Simulation summary

Q: What does DFT-r2SCAN give for V3Nb5 [P4/mmm]?
A: The reflectance R at λ = 589 nm is 56.37 % and the index of refraction at 193 nm is 0.804.

Q: What does Stillinger-Weber (force field) give for HgZn7S6Se2 [P3m1]?
A: The bulk elastic modulus is 82 GPa.

Q: What does r2SCAN+rVV10 give for C6H8Br2N2Ni [P2/c] (on the lattice of C6H8Cl2N2Ni) (remark: doubtful)?
A: The hole eff. mass (directional harmonic avg.) is 2.489 m_e.

Q: What does DD-r2SCANH give for Mg2SeS [P-4m2] (uniaxial strain ε = -1% along [100])?
A: The calculated bandgap is 4.69 eV.

Q: What does DFT-HSE06 give for MgAu2Ga [P63/mmc]?
A: The calculated bandgap is 0.00 eV.

Task: estimate the DFT-HSE06 result for BaSeCl [C2/m].
Answer: calculated bandgap 2.88 eV

Task: estimate the DFT-PBEsol result for MgAl3 [I4/mmm] (on the lattice of VAl3).
Answer: θ_D^el 638.1 K

Task: estimate the EAM (force field) result for FeCoPtNi [Pmmm] (ε_biax = +1% in the (001) plane, all other strains zero).
Answer: ΔE vs. the undeformed cell 2.721 meV per atom and average in-plane normal stress (+ tensile, − compressive) 3.633 GPa

Q: What does DD-RSH-CAM give for TlRbK2Cl4 [P2/m]?
A: The onset energy of strong light absorption (abs. coeff. 10/μm) is 7.111 eV, the reflectance R at λ = 589 nm is 5.316 %, the index of refraction at 589 nm is 1.599, the extinction coefficient κ (λ = 589 nm) is 0.000, the index of refraction at 193 nm is 1.887 and the extinction coefficient κ (λ = 193 nm) is 0.000.

Q: What does OFR2 give for InY2Pd3 [P4/mmm]?
A: The heat of formation is -0.76 eV per atom.

Q: What does DFT-r2SCAN give for UPd2Sn2 [I4/mmm]?
A: The heat of formation is -0.46 eV per atom.

Q: What does evGW0@r2SCAN give for RbScGaF7 [Imma]?
A: The onset energy of strong light absorption (abs. coeff. 10/μm) is 10.58 eV, the reflectance R at λ = 589 nm is 3.077 %, the index of refraction at 589 nm is 1.425, the extinction coefficient κ (λ = 589 nm) is 0.000, the index of refraction at 193 nm is 1.483 and the extinction coefficient κ (λ = 193 nm) is 0.000.

Task: estimate the LAK result for BaCuPS4 [I-4] (remark: doubtful: it includes the strain energy of another functional's geometry).
Answer: heat of formation -1.03 eV per atom

Task: estimate the HSEsol result for NbIr2Co [P4/mmm].
Answer: density of states N(E) averaged over approximately E_F ± 0.2 eV 0.266 states/eV per atom and average Fermi velocity 7.199 10⁵ m/s

Q: What does DFT-PBEsol give for Rb2MoOCl5 [I4mm] (-1% (110) biaxial strain) (remark: doubtful)?
A: The hole eff. mass (directional harmonic avg.) is 2.154 m_e.

Q: What does DFT-r2SCAN give for Ru2Ir9Co [P4/mmm] (+0.5% biaxial strain in the (100) plane) (remark: doubtful)?
A: The largest on-site spin moment is 1.933 Bohr magnetons.